Calculations on the gas-phase dissociative electron attachment e⁻ + TeMe(SMe) → Te(SMe)⁻ + CH3 with B2GP-PLYP-D3(BJ)//ωB97X-D3(BJ) (remark: not checked against measurements) yield a thermochemical onset at 0 K of 0.20 eV.
Calculations on dissociative electron attachment to gas-phase CH2FCHF yielding F⁻ and C2H3F (parent molecule: 1,2-difluoroethyl radical) with CCSD(T)//ωB97X-D3(BJ) (remark: not checked against measurements) yield a thermochemical onset at 0 K of -1.46 eV.
With r2SCAN-D4//ωB97X-D3(BJ), we obtain for the gas-phase ion-pair dissociation e⁻ + SiClBrI2 → SiClBrI⁺ + I⁻ + e⁻ (remark: not checked against measurements) a thermochemical onset at 0 K of 7.44 eV.
Calculations on the gas-phase dissociative ionization e⁻ + W(OH)3 → W(OH)2⁺ + OH + 2 e⁻ with ωB97M-V//ωB97X-D3(BJ) (remark: not checked against measurements; a ground state's spin is unsure) yield a thermochemical onset at 0 K of 11.30 eV.
With B2GP-PLYP-D3(BJ)//ωB97X-D3(BJ), we obtain for the gas-phase dissociative ionization e⁻ + Ga(SMe)3 → Ga(SMe)2 + SMe⁺ + 2 e⁻ (remark: not checked against measurements) a thermochemical onset at 0 K of 12.48 eV.
With ωB97M-V//ωB97X-D3(BJ), we obtain for ion-pair dissociation of gaseous TeI into Te⁺ and I⁻ by electron impact (remark: not checked against measurements) a thermochemical onset at 0 K of 7.76 eV.
Calculations on the gas-phase dissociative electron attachment e⁻ + NiPr2 → NiPr + iPr⁻ (parent molecule: diisopropylaminyl radical) with PBE0-D3(BJ)//ωB97X-D3(BJ) (remark: not checked against measurements) yield a thermochemical onset at 0 K of 3.38 eV.
With ωB97M-V//ωB97X-D3(BJ), we obtain for the gas-phase ion-pair formation e⁻ + SiH2(NEt2) → SiH2⁻ + NEt2⁺ (rearranged) + e⁻ (remark: not checked against measurements) a thermochemical onset at 0 K of 6.92 eV.
With ωB97M-V//ωB97X-D3(BJ), we obtain for the gas-phase dissociative ionization e⁻ + AuF → Au + F⁺ + 2 e⁻ (remark: not checked against measurements) a thermochemical onset at 0 K of 20.50 eV.
Calculations on the gas-phase reaction e + GaHF2 → GaF2 + H⁺ + 2e with r2SCAN-D4//ωB97X-D3(BJ) (remark: not checked against measurements) yield a thermochemical onset at 0 K of 16.88 eV.
Calculations on ion-pair dissociation of gaseous NbI into Nb⁺ and I⁻ by electron impact with CCSD(T)//ωB97X-D3(BJ) (remark: not checked against measurements; an atom's spin-orbit lowering may be too small) yield a thermochemical onset at 0 K of 6.98 eV.
Calculations on the gas-phase dissociative electron attachment e⁻ + TiCpMe → TiMe + Cp⁻ with ωB97M-V//ωB97X-D3(BJ) (remark: not checked against measurements) yield a thermochemical onset at 0 K of 2.54 eV.
Calculations on the gas-phase dissociative ionization e⁻ + Cu(acac)(NCMe) → Cu(acac) + MeCN⁺ + 2 e⁻ (NCMe: acetonitrile, acac: acetylacetonato) with ωB97M-V//ωB97X-D3(BJ) (remark: not checked against measurements) yield a thermochemical onset at 0 K of 12.96 eV.
Calculations on the gas-phase dissociative ionization e⁻ + GeH3(tBu) → GeH3 + tBu⁺ + 2 e⁻ with PBE0-D3(BJ)//ωB97X-D3(BJ) (remark: not checked against measurements) yield a thermochemical onset at 0 K of 9.54 eV.
With B2GP-PLYP-D3(BJ)//ωB97X-D3(BJ), we obtain for the reaction Ir(O)H(g) + e⁻ → IrO⁻(g) + H(g) (remark: not checked against measurements) a thermochemical onset at 0 K of 0.98 eV.
Calculations on the gas-phase ion-pair formation e⁻ + GaMe2(iPr) → GaMe2⁺ + iPr⁻ + e⁻ with B2GP-PLYP-D3(BJ)//ωB97X-D3(BJ) (remark: not checked against measurements) yield a thermochemical onset at 0 K of 9.03 eV.
With ωB97M-V//ωB97X-D3(BJ), we obtain for neutral loss of CO on electron ionization of gaseous RhCl(CO)2 (products: RhCl(CO)⁺ + CO + 2 e⁻) (remark: not checked against measurements; unsure, as CCSD(T) disagrees) a thermochemical onset at 0 K of 10.73 eV.
Calculations on the gas-phase dissociative electron attachment e⁻ + Ga(EtCp) → Ga + EtCp⁻ with ωB97M-V//ωB97X-D3(BJ) (remark: not checked against measurements) yield a thermochemical onset at 0 K of 1.85 eV.
With r2SCAN-D4//ωB97X-D3(BJ), we obtain for the gas-phase ion-pair formation e⁻ + AlH2Et → AlHEt⁺ + H⁻ + e⁻ (remark: not checked against measurements) a thermochemical onset at 0 K of 9.40 eV.
Calculations on the gas-phase reaction e + HCOOH → HOCO + H⁺ + 2e (parent molecule: formic acid) with B2GP-PLYP-D3(BJ)//ωB97X-D3(BJ) (remark: this method's mean absolute error is over its lab check's limit) yield a thermochemical onset at 0 K of 17.73 eV.
With B2GP-PLYP-D3(BJ)//ωB97X-D3(BJ), we obtain for dissociative electron attachment to gas-phase SeCl(NCO) yielding Cl⁻ and Se(NCO) (remark: not checked against measurements) a thermochemical onset at 0 K of -1.10 eV.
Calculations on the gas-phase dissociative electron attachment e⁻ + AlMe2(SiMe3) → AlMe2 + SiMe3⁻ with ωB97M-V//ωB97X-D3(BJ) (remark: not checked against measurements) yield a thermochemical onset at 0 K of 2.10 eV.
Calculations on In(OH2)⁺ formation from gas-phase InH(OH2) (e⁻ + InH(OH2) → In(OH2)⁺ + H + 2e⁻) with CCSD(T)//ωB97X-D3(BJ) (remark: not checked against measurements) yield a thermochemical onset at 0 K of 7.62 eV.
Calculations on the reaction SbH2(NCO)(g) + e⁻ → SbH(NCO)⁻(g) + H(g) with r2SCAN-D4//ωB97X-D3(BJ) (remark: not checked against measurements) yield a thermochemical onset at 0 K of 0.96 eV.